We ran r2SCAN on BaMg5Bi4 [P-3m1] and found that its average volume per atom is 31.1 Å^3/atom.

When LaVN3 [P1] is calculated with r2SCAN, the average volume per atom is 12.9 Å^3/atom.

When tetragonal Y₂TaPd₉ [No. 123] is calculated with r2SCAN, the average volume per atom is 16.5 Å^3/atom.

We ran r2SCAN on tetragonal Fe₃Pd₄ [No. 139] and found that its average volume per atom is 13.9 Å^3/atom.